pair of neutral S and Re atoms in vacuum, lowest state found, referenced to the free atoms; scalar-relativistic CCSD(T) (remark: not checked against measurements); V(r = 0.4 Å) 3270.4 eV; V(r = 0.45 Å) 2308.4 eV; V(r = 0.5 Å) 1657.0 eV; V(r = 0.6 Å) 910.0 eV; V(r = 0.7 Å) 537.8 eV; V(r = 0.8 Å) 329.1 eV
pair of neutral I and Ba atoms in vacuum, lowest state found, referenced to the free atoms; scalar-relativistic MP2 (remark: not checked against measurements); V(r = 0.4 Å) 7297.0 eV; V(r = 0.45 Å) 5228.1 eV; V(r = 0.5 Å) 3824.8 eV; V(r = 0.6 Å) 2104.8 eV; V(r = 0.7 Å) 1278.0 eV; V(r = 0.9 Å) 531.5 eV
pair of neutral Br and Au atoms in vacuum, lowest state found, referenced to the free atoms; scalar-relativistic MP2 (remark: not checked against measurements); V(r = 2.2 Å) -2.620 eV
pair of neutral B and Mo atoms in vacuum, lowest state found, referenced to the free atoms; scalar-relativistic PBE0 (remark: not checked against measurements); V(r = 0.9 Å) 56.50 eV; V(r = 1 Å) 32.77 eV; V(r = 1.1 Å) 18.72 eV; V(r = 1.2 Å) 10.36 eV; V(r = 1.3 Å) 4.858 eV; V(r = 1.4 Å) 1.574 eV
pair of neutral Tc and Bi atoms in vacuum, lowest state found, referenced to the free atoms; scalar-relativistic PBE0 (remark: not checked against measurements; lacks spin-orbit coupling, which matters here); V(r = 1.2 Å) 133.2 eV; V(r = 1.3 Å) 88.72 eV; V(r = 1.4 Å) 59.09 eV; V(r = 1.5 Å) 39.35 eV; V(r = 1.6 Å) 25.49 eV; V(r = 1.8 Å) 9.515 eV
pair of neutral C and P atoms in vacuum, lowest state found, referenced to the free atoms; scalar-relativistic CCSD(T) (remark: not checked against measurements); V(r = 0.07 Å) 11625.7 eV; V(r = 0.1 Å) 6895.8 eV; V(r = 0.125 Å) 4848.0 eV; V(r = 0.15 Å) 3589.0 eV; V(r = 0.2 Å) 2184.5 eV; V(r = 0.25 Å) 1433.6 eV
pair of neutral He and In atoms in vacuum, lowest state found, referenced to the free atoms; scalar-relativistic LDA (remark: not checked against measurements); V(r = 0.7 Å) 82.10 eV; V(r = 0.8 Å) 52.49 eV; V(r = 0.9 Å) 33.81 eV; V(r = 1 Å) 21.86 eV; V(r = 1.1 Å) 14.23 eV; V(r = 1.2 Å) 9.355 eV
pair of neutral I and Os atoms in vacuum, lowest state found, referenced to the free atoms; scalar-relativistic Hartree-Fock (remark: not checked against measurements; lacks spin-orbit coupling, which matters here); V(r = 1.2 Å) 141.5 eV; V(r = 1.3 Å) 93.84 eV; V(r = 1.4 Å) 62.60 eV; V(r = 1.5 Å) 40.95 eV; V(r = 1.6 Å) 26.55 eV; V(r = 1.8 Å) 10.58 eV
pair of neutral Cs and Tl atoms in vacuum, lowest state found, referenced to the free atoms; scalar-relativistic ωB97M-V (remark: not checked against measurements; lacks spin-orbit coupling, which matters here); V(r = 2 Å) 9.668 eV; V(r = 2.2 Å) 4.850 eV; V(r = 2.4 Å) 2.264 eV; V(r = 2.6 Å) 0.874 eV; V(r = 2.8 Å) 0.154 eV; V(r = 3 Å) -0.181 eV
pair of neutral H and S atoms in vacuum, lowest state found, referenced to the free atoms; scalar-relativistic r2SCAN (remark: not checked against measurements); V(r = 0.25 Å) 269.4 eV; V(r = 0.3 Å) 191.3 eV; V(r = 0.35 Å) 141.2 eV; V(r = 0.4 Å) 106.1 eV; V(r = 0.45 Å) 80.19 eV; V(r = 0.5 Å) 60.43 eV
an isolated pair of neutral Li and Br atoms, lowest electronic state found, relative to the separate atoms; scalar-relativistic r2SCAN (remark: not checked against measurements); V(r = 1.4 Å) 2.609 eV; V(r = 1.5 Å) 0.115 eV; V(r = 1.6 Å) -1.604 eV; V(r = 1.8 Å) -3.513 eV
pair of neutral Ni and Os atoms in vacuum, lowest state found, referenced to the free atoms; scalar-relativistic MP2 (remark: not checked against measurements); V(r = 0.35 Å) 7548.1 eV; V(r = 0.9 Å) 239.5 eV
pair of neutral C and Y atoms in vacuum, lowest state found, referenced to the free atoms; scalar-relativistic PBE0 (remark: not checked against measurements); V(r = 0.4 Å) 968.0 eV; V(r = 0.45 Å) 701.0 eV; V(r = 0.5 Å) 520.7 eV; V(r = 0.6 Å) 304.2 eV; V(r = 0.7 Å) 183.2 eV; V(r = 0.8 Å) 109.2 eV
an isolated pair of neutral Ag and Sb atoms, lowest electronic state found, relative to the separate atoms; scalar-relativistic LDA (remark: not checked against measurements); V(r = 1.4 Å) 44.22 eV; V(r = 1.5 Å) 27.49 eV; V(r = 1.6 Å) 16.68 eV; V(r = 1.8 Å) 5.109 eV; V(r = 2 Å) 0.239 eV; V(r = 2.2 Å) -1.699 eV
an isolated pair of neutral Si and Ti atoms, lowest electronic state found, relative to the separate atoms; scalar-relativistic LDA (remark: not checked against measurements); V(r = 1.6 Å) 1.334 eV; V(r = 1.8 Å) -1.888 eV; V(r = 2 Å) -3.116 eV
isolated neutral Zn–Zn atom pair, lowest state found, referenced to the free atoms; scalar-relativistic PBE0 (remark: not checked against measurements); V(r = 0.6 Å) 773.5 eV; V(r = 0.7 Å) 455.2 eV; V(r = 0.8 Å) 271.8 eV; V(r = 0.9 Å) 167.3 eV; V(r = 1 Å) 102.6 eV; V(r = 1.1 Å) 63.30 eV